Calculated properties

r²SCAN run on polar o-HfO₂ co-doped with cation-site Al (3.12%) and anion-site F (1.56%), zero stress, single Hf₃₁AlO₆₃F SQS, homogeneous polarization switching via the tetragonal phase (remark: not checked against measurements; the tetragonal structure is distorted) finished: polarization switching barrier = 72.3 meV per formula unit, E_reversed − E_initial (dopants fixed in place) = 9.9 meV per formula unit, spontaneous polarization Ps (half the switched charge along c) = 48.3 μC/cm2
HSE06 on r²SCAN+rVV10 geometries run on polar orthorhombic (Pca21) Hf0.5Zr0.5O2 with La on 6.25% of the cation sites, Si on 3.12% of the cation sites and compensating vacancies on 1.56% of the O sites, stress-free, one quasi-random Zr15Hf14La2SiO63 cell, uniform polarization reversal with oxygen crossing the cation planes, through Pbcm (remark: not checked against measurements; includes an atom's hop to another site) finished: polarization switching barrier = 167.1 meV per formula unit
r²SCAN+rVV10 run on polar orthorhombic (Pca21) HfO2 with Sm on 6.25% of the cation sites and compensating vacancies on 1.56% of the O sites, stress-free, one quasi-random Hf30Sm2O63 cell, lowest unconstrained path found for polarization reversal in 32 formula units (remark: not checked against measurements) finished: polarization switching barrier = 48.1 meV per formula unit
PBEsol run on wurtzite GaN with 8.33% Ca and 8.33% Ge on the cation sublattice, cell relaxed to zero stress, single Ga₄₀Ca₄Ge₄N₄₈ SQS, all units switched together via the layered hexagonal phase (remark: not checked against measurements) finished: polarization switching barrier = 394.6 meV per formula unit, E_reversed − E_initial (dopants fixed in place) = 2.8 meV per formula unit, spontaneous polarization Ps (half the switched charge along c) = 130.4 μC/cm2
LDA run on ZrO₂:Fe (Pca2₁, 12.5% cation-site substitution, 3.12% of O sites vacant for charge balance), stress-free, single Zr₂₈Fe₄O₆₂ special quasirandom structure, collective polarization reversal through the Pbcm intermediate with oxygen crossing the cation planes (remark: not checked against measurements; includes an atom's hop to another site; an electronic state is unsure) finished: polarization switching barrier = 115.0 meV per formula unit, E_reversed − E_initial (dopants fixed in place) = 20.7 meV per formula unit
PBEsol run on yttrium- and gallium-doped Pca2_1 Hf₀.₅Zr₀.₅O₂ with the two dopants on 3.12% and 3.12% of the cation sites respectively and 1.56% of the O sites vacant for charge compensation, zero stress, single Hf₁₅Zr₁₅YGaO₆₃ SQS, homogeneous polarization switching via the tetragonal phase (remark: not checked against measurements) finished: polarization switching barrier = 40.2 meV per formula unit, E_reversed − E_initial (dopants fixed in place) = 21.5 meV per formula unit, spontaneous polarization Ps (half the switched charge along c) = 48.5 μC/cm2
LDA run on Sc-substituted wurtzite GaN (37.5% cation-site substitution), cell relaxed to zero stress, single Ga₃₀Sc₁₈N₄₈ SQS, all units switched together via the layered hexagonal phase (remark: not checked against measurements) finished: polarization switching barrier = 145.9 meV per formula unit, E_reversed − E_initial (dopants fixed in place) = -0.8 meV per formula unit
PBEsol run on polar o-Hf₀.₅Zr₀.₅O₂ co-doped with cation-site V (6.25%) and anion-site N (3.12%), stress-free cell, one SQS of composition Hf₁₅Zr₁₅V₂O₆₂N₂, uniform +P to -P reversal, polar ↔ spacer layers (remark: not checked against measurements; another path to the same state is lower) finished: polarization switching barrier = 68.9 meV per formula unit
PBEsol run on HfO₂:Ba (Pca2₁, 3.12% cation-site substitution, 1.56% of O sites vacant for charge balance), (111)-oriented film at +1% epitaxial strain, biaxial, one Hf₃₁BaO₆₃ special quasirandom structure, uniform switching through the t-phase (remark: not checked against measurements; the tetragonal structure is distorted) finished: polarization switching barrier = 69.4 meV per formula unit, E_reversed − E_initial (dopants fixed in place) = 39.8 meV per formula unit, spontaneous polarization Ps (half the switched charge along c) = 47.0 μC/cm2
HSE06 on r²SCAN+rVV10 geometries run on tin-doped HfO₂ in the polar Pca2_1 phase, Sn on 3.12% of cation sites, stress-free cell, one SQS of composition Hf₃₁SnO₆₄, uniform +P to -P reversal, polar ↔ spacer layers (remark: not checked against measurements; may be too low, as this method's own top may lie elsewhere) finished: polarization switching barrier = 37.7 meV per formula unit
r²SCAN+rVV10 run on In-substituted wurtzite GaN (33.3% cation-site substitution), (0001) film, εxx = εyy = -3%, single SQS cell (Ga₃₂In₁₆N₄₈), lowest unconstrained switching pathway found, 48 f.u. switched (remark: not checked against measurements) finished: polarization switching barrier = 122.1 meV per formula unit
LDA run on polar o-ZrO₂ co-doped with cation-site Ta (12.5%) and anion-site N (6.25%), zero stress, single Zr₂₈Ta₄O₆₀N₄ SQS, homogeneous polarization switching via the tetragonal phase (remark: not checked against measurements) finished: polarization switching barrier = 47.0 meV per formula unit, E_reversed − E_initial (dopants fixed in place) = 1.0 meV per formula unit, spontaneous polarization Ps (half the switched charge along c) = 57.0 μC/cm2